DFT results

1. SiBr$_3$ (space group R-3, no. 148), at 3 GPa: HSE06+D3 calculated smallest valence-to-conduction band gap at the same k-point 5.278 eV
2. Sr2ZrTiO6 (space group C2/m), +1.6% biaxial strain in the (001) plane, other dimensions held: DFT-PBEsol calculated smallest valence-to-conduction band gap at the same k-point 2.610 eV
3. InHfF5 (space group Imm2), on the lattice of InTiF5: DFT (LDA) calculated smallest valence-to-conduction band gap at the same k-point 3.515 eV
4. LuScTe2BrCl (space group Pmm2): HSE06+D3 calculated smallest valence-to-conduction band gap at the same k-point 1.702 eV
5. MgTiRhAl (space group F-43m): WC calculated smallest valence-to-conduction band gap at the same k-point 1.324 eV
6. ZnBiI (space group Cmcm, no. 63): MN15 calculated smallest valence-to-conduction band gap at the same k-point 1.368 eV
7. AgInGeSe$_4$ (space group I-4, no. 82), +1.5% uniaxial strain along [001]: DFT-r2SCAN calculated smallest valence-to-conduction band gap at the same k-point 1.336 eV
8. tetragonal CaWO$_4$, +2% uniaxial strain along [001]: DFT-HSE06 calculated smallest valence-to-conduction band gap at the same k-point 5.838 eV, E(ε) − E(0) 1.603 meV/atom, uniaxial stress (tension positive) 1.902 GPa
9. ZnAl$_6$SiN$_8$ (space group P-42m, no. 111): HISS+SOC calculated smallest valence-to-conduction band gap at the same k-point 4.682 eV
10. Ga$_5$P$_3$As$_2$ (space group R3m, no. 160), on the lattice of In5P3As2: r²SCANh calculated smallest valence-to-conduction band gap at the same k-point 0.235 eV; vs experiment: GaP0.6As0.4 (alloy, F-43m): smallest direct gap = 2.16 eV (polycrystal, 1e+17 carriers per cm³, 300 K, electroreflectance)
11. 4H-SiC: B1WC calculated smallest valence-to-conduction band gap at the same k-point 4.419 eV; vs experiment: SiC (cubic, F-43m): smallest direct gap = 6.0 eV (300 K)
12. TiSi3C4 (space group P3m1): DFT-HSE06 calculated smallest valence-to-conduction band gap at the same k-point 2.168 eV
13. ZnIn2SnN4 (space group I-4): HISS calculated smallest valence-to-conduction band gap at the same k-point 1.492 eV
14. CaZnGeSe4 (space group I-4): DSH calculated smallest valence-to-conduction band gap at the same k-point 3.458 eV
15. Cs$_2$PbBr$_4$ (space group C2/m, no. 12): DFT-HSE06 calculated smallest valence-to-conduction band gap at the same k-point 3.909 eV
16. SrCoO6Br (space group P312), -0.5% uniaxial strain along [0001]: DFT (LDA) calculated smallest valence-to-conduction band gap at the same k-point 1.011 eV